Computed values

HISS gives NaCd15O16 (Im-3m) a density of states within about 0.4 eV of the Fermi energy of 0.384 states/eV per atom.
r2SCAN+rVV10 gives hexagonal InSc4C2S (P-6m2) a density of states within about 0.4 eV of the Fermi energy of 0.272 states/eV per atom.
r²SCAN gives tetragonal La4AsTe7 (P-4m2) (remark: doubtful) a density of states within about 0.4 eV of the Fermi energy of 0.196 states/eV per atom.
rev-vdW-DF2 predicts that a neutral B interstitial in tetragonal PtCa2SrBa (P4/mmm) (30-atom simulation cell) has a density of states within about 0.4 eV of the Fermi energy of 0.824 states/eV per atom.
LDA gives AlB2-type VB2 (P6/mmm) a density of states within about 0.4 eV of the Fermi energy of 0.389 states/eV per atom.
HSE06 gives a neutral Pt vacancy in BaPtZn (P63/mmc) (36-atom cell) a density of states within about 0.4 eV of the Fermi energy of 0.372 states/eV per atom.
AM05 gives a neutral N interstitial in tetragonal ZnCo2Zr3 (P4/mmm) (24-atom simulation cell) a density of states within about 0.4 eV of the Fermi energy of 0.888 states/eV per atom.
r²SCAN gives a neutral Sn vacancy in Pt6PdSn (P4/mmm) (32-atom cell) a density of states within about 0.4 eV of the Fermi energy of 1.028 states/eV per atom.